Computed values

- first transition state encountered when HF and H3O⁺ jointly cleave the In-N bond of In(NH2)2(NH3)-NHIn(NH2)2(NH3) (a cluster representing InN) in aqueous solution, 3 further explicit waters, etchant at 1 mol/L, its parts already together, a path on which the metal first binds the new group; at this point: In-F forms: B3LYP-D4/C-PCM internuclear distance of the scissile In–N bond to the leaving group 2.154 angstrom, unsigned wavenumber of the imaginary mode 66 1/cm, interatomic distance r(In-F) for the developing bond 2.990 angstrom, angle between the incoming and leaving groups at the reaction center 70 deg